crystal  case  theory  distance from the Pt atom to its nearest neighbour, Se (charge 0) [Å]
2H-WSe2  Pt interstitial defect (Pt(i))  r2SCAN+rVV10  2.31